Simulation summary

DFT (r2SCAN) predicts that the strontium rhodium gallium boride SrRh2Ga2B (space group P4/mmm) has a crystallographic density Dx of 7.30 g/cc.
r2SCAN+rVV10 gives CaSbTe2F (space group P4/nmm) a crystallographic density Dx of 5.43 g/cc.
r2SCAN+rVV10 predicts that the barium yttrium aluminum sulfide BaYAlS4 (space group P21/m) (remark: elastically unstable) has a crystallographic density Dx of 3.70 g/cc.
DFT (r2SCAN) predicts that Ce2PdIn8 (space group P4/mmm) has a crystallographic density Dx of 7.95 g/cc.
r2SCAN+rVV10 gives C4H6EuN3O7 (space group P3221) a crystallographic density Dx of 2.80 g/cc.
r2SCAN+rVV10 gives C13H10CuN2O4 (space group P21) a crystallographic density Dx of 1.87 g/cc.
DFT (r2SCAN) gives BaVSeS2 (space group Amm2) a crystallographic density Dx of 4.69 g/cc.
DFT (r2SCAN) predicts that the yttrium manganese silicide YMn2Si3 (space group Cmcm) has a crystallographic density Dx of 5.18 g/cc.
DFT (r2SCAN) gives GaTa(PO4)2(SO4) (space group Cc) a crystallographic density Dx of 3.88 g/cc.
DFT (r2SCAN) gives the Ba-Zn-Sn compound Ba2ZnSn3 (space group Fmmm) a crystallographic density Dx of 5.74 g/cc.
r2SCAN+rVV10 predicts that C11H16Ag4I4N4 (space group P2/c) has a crystallographic density Dx of 3.61 g/cc.
DFT (r2SCAN) predicts that CaCuGe2O6 (space group C2/c) (remark: elastically unstable) has a crystallographic density Dx of 4.79 g/cc.
DFT (r2SCAN) predicts that the strontium gold germanide SrAu2Ge (space group Cmcm) has a crystallographic density Dx of 10.5 g/cc.
DFT (r2SCAN) predicts that Ba(IO3)2·H2O (space group C2/c) has a crystallographic density Dx of 4.66 g/cc. In the lab, it shows a density of 4.66 g/cm³ (monoclinic).
DFT (r2SCAN) gives calcium metavanadate (space group Pmn21) a crystallographic density Dx of 3.26 g/cc.
DFT (r2SCAN) predicts that Sr10Nb5O14N5 (space group C2/m) has a crystallographic density Dx of 5.28 g/cc.
r2SCAN+U predicts that the barium titanium oxide Ba3Ti2O6 (space group I4/mmm) has a crystallographic density Dx of 5.76 g/cc.
DFT (r2SCAN) gives the Mg-In-Sn compound MgIn4Sn3 (space group Immm) a crystallographic density Dx of 6.60 g/cc.
r2SCAN+U gives the iron molybdenum fluoride FeMoF5 (space group C2/c) a crystallographic density Dx of 4.05 g/cc.
DFT (r2SCAN) predicts that the Sr-Ni-Pt-Sn compound Sr2Ni3PtSn4 (space group P-4m2) has a crystallographic density Dx of 7.96 g/cc.
DFT (r2SCAN) gives the strontium gallium silicide Sr2GaSi3 (space group Fmmm) a crystallographic density Dx of 3.94 g/cc.
r2SCAN+rVV10 gives carbon (space group Fmmm) (remark: elastically unstable) a crystallographic density Dx of 2.27 g/cc. Measurements on C (hexagonal, P63/mmc) find a density of 2.25 g/cm³ (293 K).
DFT (r2SCAN) predicts that the Ce-Zn-In compound CeZnIn (space group P63/mmc) has a crystallographic density Dx of 7.13 g/cc.
r2SCAN+rVV10 gives the cesium zirconium arsenide Cs2ZrAs2 (space group Ibam) (remark: elastically unstable) a crystallographic density Dx of 4.26 g/cc.